Computed values

Q: What does HSE06 give for Pb₄SSe₂Te (Cmmm)?
A: The crystal density is 7.968 g/cm³ and the mean nearest-neighbour (NN) spacing is 3.052 Å.